Computed values

SevenNet-l3i5 (machine-learned potential) predicts that the In2GaSbAs2(11-20) surface (P3m1) (8.8 Å thick film) has a surface energy γ of 0.4 J m⁻².
HSE03 predicts that the orthorhombic MgGeN2(100) surface (Pna21) (5.5 Å thick film) has a valence band maximum below the vacuum level of 5.5 eV.
PBEsol gives VMoN2 (P-3m1) an average volume per atom of 9 Å³ per atom.
PBE predicts that Br substituting for S in AuCu3OS (R3m) (1 in 4) has a substitution energy E_sub of 1.2 eV.